Crystal & Symmetry & Case & Theory & Remark & Result \\
\hline
HfTa3 & Cmmm & -1.5% uniaxial strain along [001] & LAK & - & electronic density of states near the Fermi level (within about 0.2 eV) 1.314 states/eV per atom \\
L12 Ni$_{3}$Si & - & under 10 GPa & r2SCAN & doubtful & electronic density of states near the Fermi level (within about 0.2 eV) 0.440 states/eV per atom \\
ordered Hf$_{0.5}$Ti$_{0.5}$WMo & Imm2, #44 & +1% isotropic strain within the (001) plane & AM05 & - & electronic density of states near the Fermi level (within about 0.2 eV) 0.491 states/eV per atom \\
ordered Zr$_{0.5}$Hf$_{0.5}$Si & Pmmm, #47 & - & r2SCAN & - & electronic density of states near the Fermi level (within about 0.2 eV) 0.412 states/eV per atom \\
C$_{5}$MoNb$_{2}$Zr$_{2}$ & R$\bar{3}$m, #166 & -1.5% isotropic strain within the (11$\bar{2}$0) plane & PBE & - & electronic density of states near the Fermi level (within about 0.2 eV) 0.328 states/eV per atom; ΔE vs. the undeformed cell 9.731 meV atom⁻¹; half-trace of the in-plane stress tensor (compression negative) -8.952 GPa \\
FeMn$_{5}$Sn$_{2}$ & Amm2, #38 & -2.4% isotropic strain within the (010) plane & rev-vdW-DF2 & - & electronic density of states near the Fermi level (within about 0.2 eV) 0.849 states/eV per atom; DOS spin polarization near E$_{F}$ 17.15 %; max. atomic spin moment m$_{s}$ 1.680 Bohr magnetons \\
ZrTi2N3 & P-3m1 & - & LDA & - & electronic density of states near the Fermi level (within about 0.2 eV) 0.371 states/eV per atom \\
Co$_{3}$Ir$_{3}$MoTi & P$\bar{4}$m2, #115 & +2% (001) biaxial strain, out-of-plane dimension fixed & PBEsol & - & electronic density of states near the Fermi level (within about 0.2 eV) 0.739 states/eV per atom; ΔE vs. the undeformed cell 19.94 meV atom⁻¹; half-trace of the in-plane stress tensor (compression negative) 12.35 GPa \\
β-Sn-type InSb & - & +0.8% isotropic strain within the (001) plane & PBE+D3(BJ) & - & electronic density of states near the Fermi level (within about 0.2 eV) 0.417 states/eV per atom; avg. Fermi velocity v$_{F}$ 11.85 10⁵ m/s; half-trace of the in-plane stress tensor (compression negative) 1.086 GPa \\
Cs-I & - & - & vdW-DF2 & - & electronic density of states near the Fermi level (within about 0.2 eV) 0.975 states/eV per atom; avg. Fermi velocity v$_{F}$ 6.434 10⁵ m/s \\
ordered Hf$_{0.5}$Zr$_{0.5}$NbSi$_{2}$ & Pmmm, #47 & under 3 GPa & PBEsol & - & electronic density of states near the Fermi level (within about 0.2 eV) 0.499 states/eV per atom \\
AuPt & P$\bar{6}$m2, #187 & uniaxially strained by +0.5% along [0001] & WC & - & electronic density of states near the Fermi level (within about 0.2 eV) 0.511 states/eV per atom; avg. Fermi velocity v$_{F}$ 7.289 10⁵ m/s \\
Cl$_{6}$K$_{2}$Mo & Fm$\bar{3}$m, #225 & - & PBEsol & - & electronic density of states near the Fermi level (within about 0.2 eV) 0.550 states/eV per atom; DOS spin polarization near E$_{F}$ 100 %; max. atomic spin moment m$_{s}$ 1.610 Bohr magnetons \\
Nb$_{3}$SbSnTi$_{3}$ & R3, #146 & - & r2SCAN & - & electronic density of states near the Fermi level (within about 0.2 eV) 1.274 states/eV per atom \\
AuHg$_{3}$ & Pm$\bar{3}$n, #223 & - & optB88-vdW & doubtful & electronic density of states near the Fermi level (within about 0.2 eV) 0.308 states/eV per atom \\
EuGe2-type CaSi$_{2}$ & P$\bar{3}$m1, #164 & -2.25% (11$\bar{2}$0) biaxial strain, out-of-plane dimension fixed & LDA & - & electronic density of states near the Fermi level (within about 0.2 eV) 0.189 states/eV per atom; avg. Fermi velocity v$_{F}$ 6.661 10⁵ m/s; half-trace of the in-plane stress tensor (compression negative) -3.776 GPa \\